Computed values

crystal & symmetry & case & functional & surface energy [J/m²] \\
\hline
magnesium tetraboride (MgB$_{4}$) & No. 62 & (101) facet & r2SCAN+rVV10 & 2.29 \\